{"formula": "CaF2-type iron disilicide", "case": "+0.5% biaxial strain parallel to (111)", "xc": "LDA", "density of states within about 0.2 eV of the Fermi level [states/eV per atom]": 0.863, "mean Fermi velocity [10⁵ m/s]": 4.089}